Relaxed structures from a DFT study of P substituting for Al at the Σ3 (111)[1-10] symmetric tilt grain boundary in CsCl-type RuAl

They can include metastable forms and reference structures, such as a clean host or a free molecule. Learned potentials proposed many of the starting structures, and made any amorphous part.

A slab (56 Al and 56 Ru atoms, net moment 9 μB), relaxed in r2SCAN with the first 20 atoms held:
112
Lattice="8.4373 0 0 4.2186 7.3069 0 0 0 36.33" pbc="T T F"
Al 2.105 2.441 15.773
Al 6.323 2.441 15.773
Al 4.214 6.095 15.773
Al 8.433 6.095 15.773
Ru 2.105 0.006 16.574
Ru 6.323 0.006 16.574
Ru 4.214 3.659 16.574
Ru 8.433 3.659 16.574
Al 4.214 1.224 17.731
Al 8.433 1.224 17.731
Al 6.323 4.877 17.731
Al 10.542 4.877 17.731
Ru 2.105 0.006 18.892
Ru 6.323 0.006 18.892
Ru 4.214 3.659 18.892
Ru 8.433 3.659 18.892
Al 2.105 2.441 19.678
Al 6.323 2.441 19.678
Al 4.214 6.095 19.678
Al 8.433 6.095 19.678
Ru 2.05 0.167 6.49
Ru 4.33 3.532 6.49
Ru 8.381 3.821 6.49
Ru 10.657 7.186 6.491
Al 4.296 1.09 7.217
Al 8.359 1.364 7.217
Al 10.627 4.743 7.216
Al 6.251 5.016 7.216
Ru 2.147 2.345 7.919
Ru 6.26 2.527 7.918
Ru 8.477 5.998 7.918
Ru 4.152 6.181 7.919
Al 6.297 0.046 8.978
Al 8.453 3.618 8.977
Al 4.188 3.699 8.977
Al 6.344 7.272 8.976
Ru 4.208 1.231 9.763
Ru 8.435 1.216 9.763
Ru 6.326 4.87 9.762
Ru 10.536 4.884 9.763
Al 2.102 2.444 10.619
Al 6.324 2.439 10.619
Al 4.215 6.093 10.619
Al 8.43 6.098 10.618
Ru 2.106 0.005 11.483
Ru 6.323 0.007 11.484
Ru 4.214 3.661 11.483
Ru 8.434 3.659 11.483
Al 4.215 1.224 12.384
Al 8.432 1.225 12.383
Al 6.323 4.878 12.383
Al 10.543 4.877 12.384
Ru 2.106 2.44 13.242
Ru 6.323 2.444 13.242
Ru 4.213 6.097 13.242
Ru 8.434 6.094 13.242
Al 2.105 0.005 13.98
Al 6.323 0.007 13.98
Al 4.213 3.661 13.98
Al 8.433 3.659 13.98
Ru 4.214 1.225 15.11
Ru 8.433 1.224 15.11
Ru 6.324 4.877 15.111
Ru 10.542 4.878 15.111
Ru 4.214 1.224 20.355
Ru 8.433 1.224 20.355
Ru 6.324 4.877 20.354
Ru 10.542 4.877 20.355
Al 2.105 0.005 21.484
Al 6.323 0.005 21.483
Al 4.214 3.659 21.484
Al 8.433 3.659 21.484
Ru 2.105 2.441 22.214
Ru 6.323 2.441 22.214
Ru 4.214 6.095 22.214
Ru 8.433 6.095 22.214
Al 4.214 1.224 23.08
Al 8.433 1.223 23.08
Al 6.323 4.877 23.08
Al 10.542 4.877 23.08
Ru 2.105 0.006 23.98
Ru 6.323 0.006 23.98
Ru 4.214 3.659 23.98
Ru 8.433 3.659 23.98
Al 2.105 2.441 24.809
Al 6.323 2.441 24.809
Al 4.214 6.094 24.809
Al 8.433 6.094 24.809
Ru 4.214 1.222 25.696
Ru 8.433 1.222 25.696
Ru 6.323 4.876 25.696
Ru 10.542 4.876 25.696
Al 2.105 0.004 26.571
Al 6.323 0.004 26.571
Al 4.214 3.658 26.571
Al 8.433 3.658 26.571
Ru 2.105 2.439 27.387
Ru 6.323 2.439 27.387
Ru 4.214 6.093 27.387
Ru 8.433 6.093 27.387
Al 4.214 1.222 28.251
Al 8.433 1.222 28.251
Al 6.323 4.876 28.25
Al 10.542 4.875 28.25
Ru 2.105 0.004 29.177
Ru 6.323 0.004 29.177
Ru 4.214 3.658 29.177
Ru 8.433 3.658 29.177
Al 2.105 2.438 29.837
Al 6.323 2.438 29.837
Al 4.214 6.091 29.837
Al 8.433 6.091 29.837
